When the neutral Te self-interstitial in tetragonal CaSr4Te5 (I4/mmm, No. 139) (30-atom host supercell) is calculated with HSE06, the calculated widest gap near the Fermi level is 1.946 eV and the calculated gap between filled and empty levels is 1.946 eV.

We ran optB88-vdW on the (100) surface of CoPtNi2 (I4/mmm) (3.6 Å film) and found that its work function is 5.05 eV.

When the neutral vanadium vacancy (8-fold site) in hexagonal Ge6Ta3V7 (P-62m, No. 189) (32-atom host supercell) is calculated with rMS-RPBEl, the density of states within about 0.4 eV of the Fermi level is 0.690 states/eV per atom.

When a (100) slab of tetragonal As2CuYb (P4/nmm, No. 129) (5.8 Å slab) is calculated with PBEsol, the work function is 4.34 eV.

When Si substituting for P in In3GaPSb3 (R3m) (1 in 4) is calculated with r2SCAN+SOC, the density of states within about 0.4 eV of the Fermi level is 0.149 states/eV per atom.

When a slab model of the (001) surface of Ca4NSn2 (thickness: approx. 7 Å, indexing: ordered cell, substitution: Mg for outermost Ca) is calculated with HSE06, the calculated band gap is 0.00 eV.

We ran HSE06 on the neutral Si vacancy (site 4 of 5) in trigonal GeSi11 (P31m, No. 157) (36-atom host supercell) and found that its calculated widest gap near the Fermi level is 0.232 eV and its calculated gap between filled and empty levels is 0.000 eV.

We ran r2SCAN+D3(BJ) on a Ba-for-K substitution (next to 4 F and 2 H) in tetragonal FHK2 (P4/mmm, No. 123) (1 in every 16 substituted) (remark: doubtful) and found that its net spin moment of the cell is 0.997 μB.

When NaAcPb2SeS3 (Imm2) is calculated with PBEsol, the hole mass (harmonic mean over directions) is 0.488 m_e and the energy of mixing from NaAcPb2S4 and NaAcPb2Se4 in the I-4m2 structure is 16.41 meV/atom.

We ran PBEsol on the (100) surface of KHBr2 (I4/mcm) (7.3 Å film) and found that its calculated smallest direct gap is 4.894 eV.

We ran r2SCAN on a (110) slab of tetragonal CHf2N4Ti3 (I4mm, No. 107) (4.4 Å slab) and found that its calculated band gap is 0.00 eV.

When the (100) surface of CoNi2Si6 (C2/m) (7.6 Å film) is calculated with r2SCAN, the density of states within about 0.2 eV of the Fermi level is 0.238 states/eV per atom.